orthorhombic TmBO3 (thulium orthoborate) in Ama2
functional: DFT-HSE06
remark: 4f levels left out
theoretical minimum vertical gap between the valence and conduction bands: 7.17 eV
theoretical energy gap including spin-orbit interaction: 6.40 eV

orthorhombic Bi2O2(BO3) in Cmc2_1
functional: r2SCAN+rVV10
volume: 12.6 Å³/atom

famatinite-type Cu3SbSe4
functional: r2SCAN with the coupling to phonons
electronic heat capacity coefficient γel (r2SCAN functional): 5.44 mJ/(mol K²)

monoclinic Sr2GaGeN in P2_1/m
functional: r2SCAN+rVV10
bulk modulus: 55 GPa

cubic zirconium(III) nitride
functional: G₀W₀@r2SCAN
G0W0 electron lifetime at 2 eV: 7.7 fs
G₀W₀ IMFP for 2 eV electrons: 7.2 nm
G₀W₀ IMFP for 5 eV electrons: 1.6 nm
inelastic lifetime τ of 2 eV holes in the G0W0 approximation: 6.2 fs
hot-hole inelastic mean free path λh at 2 eV from one-shot GW: 5.7 nm

(130)-oriented orthorhombic YGe3 surface in Cmcm
functional: DFT-r2SCAN
work function: 4.01 eV

orthorhombic Th3Mn in Cmcm
functional: DFT-r2SCAN
volume: 28.6 Å³/atom

triclinic Fe2Ti2O7 in P-1
functional: r2SCAN+U
shear modulus μ: 89 GPa
modulus of elasticity: 232 GPa